Simulation summary

Calculations on the (110) LiPdGa₂ surface in #225 with r2SCAN yield a γ_surf of 0.80 J m-2.
With r2SCAN, we obtain for the (110) CaIrSi₂ surface in #63 a γ_surf of 1.18 J m-2.
Calculations on the (100) AgCu₂GeTe₄ surface in #121 with r²SCAN+rVV10 yield a γ_surf of 0.58 J m-2.
With r2SCAN, we obtain for the (211) surface of ScNi4Sn in F-43m (no spin) a γ_surf of 1.82 J m-2.